compound, symmetry, system, functional, remark, result
"H loss from cyclo[CH2CH2CH2CH2CH2]* to the surface, giving cyclo[CH2CH2CH2CH2CH]* + H*, on Mo(321)", -, -, rev-vdW-DF2, not checked against measurements, ΔE_rxn (species adsorbed separately) -1.01 eV
capture of a free electron by vapor-phase TeCl(SH) with dissociation to TeCl⁻ + SH, -, -, r2SCAN-D4//ωB97X-D3(BJ), not checked against measurements, thermodynamic threshold (T = 0 K) -0.01 eV
aqueous-phase scission of the Si-O linkage by H3PO4 in the Si(CH3)(OH)2-OSi(OH)3 cluster representing a low-κ SiCOH dielectric, -, "3 further explicit waters, etchant at 1 mol/L, associative path", r2SCAN-D4/SMD//B3LYP-D4, this method missed its lab check, "Gibbs free energy of the reactant complex relative to the separated reactants at 25 °C 2.9 kJ mol⁻¹; Gibbs energy of the addition intermediate at 25 °C measured from the isolated reactants 66.8 kJ mol⁻¹; Gibbs free energy ΔG at 25 °C of the second transition state, in which the Si–O bond breaks and H is transferred, referenced to infinitely separated reactants 75.1 kJ mol⁻¹; product-complex free energy at 25 °C, referenced to the free reactants 8.7 kJ mol⁻¹"
Mg-doped Σ11 (113)[1-10] symmetric tilt grain boundary in fcc Ir, -, one solute atom per 0.86 nm², r²SCAN, not checked against measurements, "free surface segregation energy E_seg (bulk Ir substitutional reference, most stable site on either fracture surface, exothermic negative) -1.34 eV"
amorphous Ga2O3, -, "Ga atom (neighbours O at 1.81, 1.84, 1.85 and 1.91 Å; nearest metal Ga at 3.12 Å; 2.4 Å from the defect) at interstitial H (charge +1; as a hydroxyl; nearest metals Ga at 2.3 Å, Ga at 2.4 Å, Ga at 2.4 Å, Ga at 2.8 Å and Ga at 3.0 Å)", r²SCAN, "not checked against measurements; a learned potential made the glass; without the cell's charged background, about 0.2 eV higher per unit of positive charge; with the core hole its sign may differ", initial-state ΔBE(Ga 1s) vs. the Ga mean in the defect-free film 0.50 eV; change in the atom's initial-state Ga 1s binding energy on introducing the defect 0.59 eV
CuAu-ordered GaAlAs2, P-4m2, "Zn on Al's site, an ordered alloy", r2SCAN with HSE06 band edges, this method missed its lab check, max. stable charge state q 0.00 e; minimum stable charge state -1 e
"InGaZnO4 (amorphous, low density, 4.75 g/cm³)", -, "O atom (bonded to 1 In and 2 Zn; 3.37 Å from the defect) at an O vacancy (charge +2; the missing O was bonded to 3 In and 1 Ga; nearest metals In at 2.4 Å, In at 2.6 Å, Ga at 2.7 Å, In at 3.0 Å and Zn at 3.6 Å)", r²SCAN, such values missed their lab check; a learned potential made the glass; the structure isn't a minimum in HSE06; includes a lasting rearrangement of the glass, C_Q(¹⁷O) 6.19 MHz; η (EFG) 0.52
a-In–Ga–Zn–O with cation ratio In:Ga:Zn = 3:1:1, -, "In atom (neighbours O at 2.08, 2.08, 2.11, 2.28, 2.37 and 2.60 Å; nearest metal Zn at 3.09 Å; 4.84 Å from the defect) at an O vacancy (charge +1; the missing O was bonded to 2 In and 1 Ga; nearest metals Ga at 1.8 Å, In at 2.0 Å, In at 2.9 Å, In at 3.3 Å and Zn at 3.3 Å)", LAK on r2SCAN geometries, a learned potential made the glass; this form is never the stable one in HSE06, local s spin magnetization inside the PAW sphere 0.004 electrons; p-projected spin density integrated over the atomic PAW sphere 0.001 electrons; atomic d spin population ρd within the PAW radius 0.000 electrons
interstitial O at the asymmetric 52.2° grain boundary (3 -4 0)/(2 -11 10) (Σ75) in bcc W, -, "site ranked 83 of 117 from the most stable by a learned potential, 0.66 solute atoms per nm²", LAK + Landauer transport, the same calculation in r2SCAN missed its lab check on pure metals' clean boundaries, impurity-induced excess boundary resistance (resistance × area) -0.020 fΩ m²; RA product 1.99 fΩ m²; average reflection probability R for electrons incident from the (3 -4 0) grain 58.6 %; average reflection probability R for electrons incident from the (2 -11 10) grain 58.3 %; specific Landauer conductance (per unit area) 0.2944 ×10¹⁵ S/m²
α-cristobalite SiO2(101) with 4.9 single silanols per nm², -, "surface O atom (bonded to Si, and to In of the adsorbate; accepting an H bond from O; 0.3 Å below the adsorbate-free surface's top heavy atom) beside the adsorbed product of the step O-InMe2* + O3 → O-InMe(CH2-OOOH)* (earlier: InMe3 binds at O-H and loses Me as CH4), coverage 0.61 per nm²", r2SCAN on r2SCAN+rVV10 geometries, the product may have lower forms, "ground-state QTAIM charge of O -1.50 e; Bader atomic charge q(O) in the core-hole final state, hole charge counted -0.86 e"
(101) twin boundary containing interstitial B atoms in TiSi2 (Strukturbericht C54), -, "1.24 solute atoms per nm², with a the shortest axis and c the longest", GGA-PBEsol, not checked against measurements; the solute's site lies off the boundary plane, "segregation energy relative to the equivalent site in bulk TiSi2 (negative if bound), most stable site 0.22 eV"
"HfCp2Me2 adsorbed on amorphous Si2N2O with 1.7 NH2, 3.4 OH and 3.4 NH per nm²", -, "coverage 0.85 per nm², intact", HSE06-D3//r2SCAN+rVV10, "not checked against measurements; one small patch, and a learned potential made the glass; the surface is metastable, as it has a lower form", "electronic adsorption energy ΔE_ads, exothermic negative -1.03 eV"